Formula  Symmetry  System  Functional  d_NN(Ba–O) at q = -2 [Å]  off-center displacement of Ba (charge state -2) [Å]
HfO4Si  I4_1/amd  Ba-for-Si substitution  DD-RSH-CAM  2.27  0.73